At the r2SCAN level, the Mg-La-Ag-In compound MgLaAgIn (F-43m) shows a ΔE_f of -0.41 eV per atom. At the LDA level, Sn on the Ge site (Sn_Ge) in cobalt nickel germanide CoNiGe4 (Fmmm) (1/16 substitution) shows an electronic density of states near the Fermi level (within about 0.4 eV) of 0.410 states/eV per atom.